DFT results

Task: estimate the r2SCAN result for MgLaRhSi$_2$ (F222, No. 22).
Answer: cell parameter a 5.895 Å, lattice parameter b 5.898 Å, lattice parameter c 10.85 Å, mass per unit volume 5.675 g/cc, nearest-neighbor distance averaged over all atoms 2.637 Å and mean separation ⟨d⟩ between magnesium and its 4 closest neighbors 2.566 Å

Task: estimate the r2SCAN result for ScHf2B6 (P-31m).
Answer: cell parameter a 5.434 Å and lattice parameter c 3.488 Å

Q: What does PBEsol give for LaPt$_2$Ni (C2/m, No. 12)?
A: The cell parameter a is 9.337 Å, the lattice parameter b is 5.392 Å and the lattice parameter c is 8.918 Å.

Task: estimate the r2SCAN result for substitutional S on the O site (S$_{O}$) (next to 2 Ca and 2 Hf) in orthorhombic perovskite CaHfO$_3$ (1 in 24).
Answer: cell parameter a 5.710 Å, lattice parameter b 8.208 Å, lattice parameter c 5.590 Å, doped-site bond distance d$_{avg}$, averaged over the 4 nearest neighbours 2.544 Å and lattice volume change on a per-atom basis 3.191 %

Task: estimate the HSE06 result for Ge substituting for Al (4-fold site) in Ca2Al2O5 (Fmmm) (1 in 8).
Answer: cell parameter a 7.380 Å, lattice parameter b 7.547 Å, lattice parameter c 14.85 Å, doped-site bond distance d$_{avg}$, averaged over the 4 nearest neighbours 1.885 Å and lattice volume change on a per-atom basis 0.916 %

Q: What does r2SCAN+D3(BJ) give for SnZrS$_2$Se$_2$ (P$\bar{1}$, No. 2)?
A: The cell parameter a is 3.718 Å, the lattice parameter b is 6.504 Å, the lattice parameter c is 7.167 Å, the mass per unit volume is 4.832 g/cc, the nearest-neighbor distance averaged over all atoms is 2.618 Å and the mean separation ⟨d⟩ between zirconium and its 6 closest neighbors is 2.655 Å.

Q: What does r2SCAN give for Ru$_2$PtNiAl$_4$ (P4mm, No. 99)?
A: The cell parameter a is 3.015 Å, the lattice parameter c is 11.58 Å, the mass per unit volume is 8.890 g/cc, the nearest-neighbor distance averaged over all atoms is 2.536 Å and the shortest interatomic contact is 2.492 Å.

Task: estimate the r2SCAN result for SrCF (C2/m, No. 12).
Answer: cell parameter a 7.198 Å, lattice parameter b 4.096 Å and lattice parameter c 7.233 Å

Task: estimate the PBEsol result for InAlSe$_2$ (P$\bar{1}$, No. 2).
Answer: cell parameter a 6.141 Å, lattice parameter b 6.292 Å, lattice parameter c 6.855 Å, mass per unit volume 4.814 g/cc, nearest-neighbor distance averaged over all atoms 2.563 Å and shortest interatomic contact 2.404 Å

Q: What does r2SCAN give for SnHgCs₂Te₄ (I4̄2m)?
A: The cell parameter a is 9.238 Å and the lattice parameter c is 7.625 Å.

Task: estimate the PBEsol result for substitutional Sn on the Bi site (Sn$_{Bi}$) (9-fold site) in Sr$_5$Bi$_3$O (Fmmm, No. 69) (1 in 12) (remark: doubtful: the cells may differ in a second way, such as a distortion that only some of them made, so their differences needn't come from the stated change).
Answer: cell parameter a 12.63 Å, lattice parameter b 12.03 Å, lattice parameter c 15.33 Å, doped-site bond distance d$_{avg}$, averaged over the 9 nearest neighbours 3.397 Å and lattice volume change on a per-atom basis -0.260 %

Q: What does r2SCAN give for In substituting for Sn in PdNi2Sn (P4/mmm) (25% In)?
A: The cell parameter a is 3.853 Å, the lattice parameter c is 3.708 Å, the doped-site bond distance d$_{avg}$, averaged over the 12 nearest neighbours is 2.698 Å and the lattice volume change on a per-atom basis is 0.035 %.